Computed values

Compound  Symmetry  Method  Remark  E_form [eV/atom]
rhombohedral IrCo2PtAl4  R-3m  r²SCAN  -  -0.83
NiO2  Fm-3m  r2SCAN+rVV10  doubtful  -0.34
NbMnSb  P4/nmm  GGA-PBEsol  -  -0.10
cubic NbRh3B  Pm-3m  GGA-PBEsol  -  -0.28
Ru2NiSn3  Cmmm  HSE06  -  -0.22
orthorhombic LaCrB4  Cmmm  OFR2  -  -0.50
rhombohedral Ca2CoRh3  R-3m  PET-OMat-S (machine-learned potential)  -  -0.30
hexagonal PtCo5  P-62m  HSE06  doubtful: it includes the strain energy of another functional's geometry  -0.08
tetragonal CSi3  P-4m2  GGA-PBEsol  -  0.20
orthorhombic Ti5In3  Cmmm  r²SCAN  -  -0.18
Mg3V2O8  Cmce  r²SCAN  -  -2.88
Pt2SSeTe2  R3m  r2SCAN+rVV10  -  -0.05
orthorhombic Ge3Se2S  Amm2  r2SCAN+rVV10  -  -0.15
orthorhombic SnSi4  Imm2  GGA-PBEsol  -  0.09
trigonal ZrTa3Si2C6  P3m1  BLYP  doubtful: it includes the strain energy of another functional's geometry  -0.17
Sr2AuZn3  Imm2  r²SCAN  -  -0.43
Rh3ReAs4  Pm  r²SCAN  -  -0.37
Sr2NiSO6  I4/m  r²SCAN  doubtful  -1.97
rhombohedral KRhF6  R-3  r²SCAN  -  -2.07
tetragonal La5Ga2Sn  I4/mcm  PET-OMat-S (machine-learned potential)  -  -0.56
tetragonal RbCuMnTe2  I-4m2  r²SCAN  -  -0.73
rhombohedral ScGaB2O6  R-3  SevenNet-0 (machine-learned potential)  -  -2.61
tetragonal BaCaNb2O6  P4/mmm  MS2  doubtful: it includes the strain energy of another functional's geometry  -2.97
Ru2PtGa3  P4/mmm  RPA@r2SCAN  doubtful: it includes the strain energy of another functional's geometry  -0.47